Simulation summary

Formula  Symmetry  Case  Method  Remark  Result
hexagonal NbTiB₄  #191  -  HSE  -  DOS within ~0.2 eV of E_F 0.202 states/eV per atom
HfV3P2  I4mm  -  WC  -  DOS within ~0.2 eV of E_F 0.800 states/eV per atom
hexagonal WMoRh₆  #187  -  HSE  -  DOS within ~0.2 eV of E_F 0.643 states/eV per atom
LaMgPtGe2  I-4m2  -  r2SCAN+SOC  -  DOS within ~0.2 eV of E_F 0.256 states/eV per atom
Ti6AgGa  P-6m2  -  LDA+SOC  doubtful: the average over energy may be far from the value at the Fermi level itself, and can even change the other way  DOS within ~0.2 eV of E_F 1.512 states/eV per atom
Mg3Ir2RhAl3  P-62m  -  r2SCAN+SOC  -  DOS within ~0.2 eV of E_F 0.372 states/eV per atom
rhombohedral SrAg₂Zn  #166  -  HSE  -  DOS within ~0.2 eV of E_F 0.377 states/eV per atom; avg. Fermi velocity v_F 9.338 10⁵ m/s
hexagonal YAlGa  #187  with the lattice vectors of YAlSi  r²SCAN  -  DOS within ~0.2 eV of E_F 0.428 states/eV per atom; avg. Fermi velocity v_F 5.989 10⁵ m/s; direction-averaged Drude plasma frequency 4.707 eV; basal-plane Drude plasma energy ħω_p 4.997 eV; free-carrier plasma energy in the c direction 4.067 eV; product of resistivity and electron mean free path, averaged over directions 15.36 10⁻¹⁶ Ω m²
tetragonal Nb₂Ag  #140  -  LDA  doubtful: the average over energy may be far from the value at the Fermi level itself, and can even change the other way  DOS within ~0.2 eV of E_F 1.184 states/eV per atom
Ti2PdAg  P4/mmm  -  WC  doubtful  DOS within ~0.2 eV of E_F 1.210 states/eV per atom
MoIr  P4/mmm  -  MS-B86bl  -  DOS within ~0.2 eV of E_F 0.496 states/eV per atom; avg. Fermi velocity v_F 7.403 10⁵ m/s; direction-averaged Drude plasma frequency 7.518 eV; basal-plane Drude plasma energy ħω_p 7.762 eV; free-carrier plasma energy in the c direction 7.006 eV; product of resistivity and electron mean free path, averaged over directions 7.574 10⁻¹⁶ Ω m²
hexagonal CuIn  #194  under uniaxial strain of +3% in the [11̄00] direction  rMS-RPBEl  -  DOS within ~0.2 eV of E_F 0.424 states/eV per atom; avg. Fermi velocity v_F 10.51 10⁵ m/s; strain energy 1.747 meV/atom; axial stress under uniaxial loading (tensile positive) 1.242 GPa
D022 TaPt₃  -  with the lattice vectors of VPt₃  r2SCAN+SOC  -  DOS within ~0.2 eV of E_F 0.356 states/eV per atom
La3CaMg2  P4/mmm  -  GGA-PBEsol  -  DOS within ~0.2 eV of E_F 0.899 states/eV per atom; G_H 18.32 GPa; VRH Young's modulus 45.67 GPa; C11 45.68 GPa; C12 24.65 GPa; C13 24.64 GPa
LaCu2Al  R-3m  -  MS0  -  DOS within ~0.2 eV of E_F 0.733 states/eV per atom; avg. Fermi velocity v_F 3.930 10⁵ m/s
rhombohedral Sr₂CuZn  #160  +3.6% strain along the [112̄0] axis, no transverse cell relaxation  rVV10  -  DOS within ~0.2 eV of E_F 0.677 states/eV per atom; avg. Fermi velocity v_F 5.019 10⁵ m/s
B11 TiCu  -  ε_biax = -3% in the (110) plane  r2SCAN-L  -  DOS within ~0.2 eV of E_F 0.572 states/eV per atom; avg. Fermi velocity v_F 3.944 10⁵ m/s; strain energy 25.68 meV/atom; mean biaxial stress (tension positive) -9.916 GPa
tetragonal ZrTiMo  #107  -  LDA  -  DOS within ~0.2 eV of E_F 1.532 states/eV per atom; avg. Fermi velocity v_F 2.418 10⁵ m/s
hexagonal LaIr  #194  -  GGA-PBEsol  -  DOS within ~0.2 eV of E_F 0.351 states/eV per atom; avg. Fermi velocity v_F 4.987 10⁵ m/s
tetragonal Ti₆Ga₂C  #123  under uniaxial strain of +2% in the [001] direction  rMS-RPBEl  -  DOS within ~0.2 eV of E_F 0.979 states/eV per atom
YRu2P2  I4/mmm  +1.12% shear strain between [100] and [001]  r2SCAN-L  -  DOS within ~0.2 eV of E_F 0.382 states/eV per atom
In4AsSb3  P3m1  -  mBEEF  -  DOS within ~0.2 eV of E_F 0.031 states/eV per atom
orthorhombic SrCuZn₂Ga  #44  -  GGA-PBEsol  -  DOS within ~0.2 eV of E_F 0.511 states/eV per atom; G_H 27.33 GPa; VRH Young's modulus 71.72 GPa; direction-averaged Drude plasma frequency 5.680 eV; product of resistivity and electron mean free path, averaged over directions 11.34 10⁻¹⁶ Ω m²; Voigt-Reuss-Hill Poisson ratio ν_VRH 0.312
rock-salt hafnium(III) nitride  -  -  PBEsol+SOC  -  DOS within ~0.2 eV of E_F 0.294 states/eV per atom; avg. Fermi velocity v_F 10.94 10⁵ m/s